DFT results

ZrO₂:La,Si (P21/c monoclinic), La on 6.25% and Si on 3.12% of cation sites, compensating vacancies on 1.56% of O sites, fully relaxed, single Zr₂₉La₂SiO₆₃ SQS by DFT-HSE06 (remark: not checked against measurements) => shortest cell edge in the pseudocubic setting 5.200 Å, intermediate pseudocubic lattice parameter 5.208 Å, length of the longest pseudocubic cell edge 5.374 Å
tetragonal (P42/nmc) Hf0.5Zr0.5O2 with Si on 6.25% of the cation sites, clamped to the polar phase's (001) plane at 0% biaxial strain, in its own lowest orientation, one quasi-random Hf15Zr15Si2O64 cell by DFT-r2SCAN (remark: not checked against measurements; the tetragonal cell is distorted, and is tetragonal only on average) => shortest cell edge in the pseudocubic setting 5.034 Å, intermediate pseudocubic lattice parameter 5.055 Å, length of the longest pseudocubic cell edge 5.320 Å
Cr-doped monoclinic Hf₀.₅Zr₀.₅O₂ (P21/c) with Cr on 6.25% of cation sites and charge-compensating vacancies on 1.56% of O sites, fully relaxed, single Hf₁₅Zr₁₅Cr₂O₆₃ SQS by DFT-HSE06 (remark: not checked against measurements) => shortest cell edge in the pseudocubic setting 5.131 Å, intermediate pseudocubic lattice parameter 5.157 Å, length of the longest pseudocubic cell edge 5.315 Å
tetragonal (P42/nmc) phase of ZrO₂ doped with In on 6.25% of cation sites, with 1.56% of the O sites vacant for charge compensation, in-plane cell vectors of the polar phase's (001) plane scaled by 0% biaxial strain, own orientation of lowest energy, one special quasi-random Zr₃₀In₂O₆₃ cell by DFT-PBEsol (remark: not checked against measurements) => shortest cell edge in the pseudocubic setting 5.060 Å, intermediate pseudocubic lattice parameter 5.071 Å, length of the longest pseudocubic cell edge 5.257 Å